| Crystal | Space group | Case | Theory | Result |
|---|---|---|---|---|
| MnCo2Al | Fm-3m | - | PBEsol+DMFT | largest long-lived d-shell local moment in the paramagnetic state 3.189 μB; highest instantaneous on-site magnetic moment of the d electrons 3.422 μB |
| HfTa3C2As2 | P3m1 | neutral missing C atom (next to 6 Ta), supercell of 32 atoms | rev-vdW-DF2 | electronic DOS in a window of about ±0.4 eV centered on the Fermi energy 0.327 states/eV per atom |